Simulation summary

At the DFT-HSE06 level, a ruthenium dopant on a gallium site (Ru_Ga) in α-gallium mononitride (charge +2, spin 1/2, about Cs symmetry, nucleus: Ga with 4 N at 1.93 to 2.03 Å, 3.26 Å from the atom with the most spin) shows a ⁶⁹Ga quadrupole coupling constant of 29.0 MHz, a ηQ of 0.06, a spin density integrated over the atom's Voronoi cell of 0.008 electrons, an atomic s spin population ρs (PAW sphere) of 0.001 electrons, a p-projected spin magnetization within the atom's PAW sphere of 0.008 electrons and a d contribution to the site's PAW-sphere spin magnetisation of 0.002 electrons.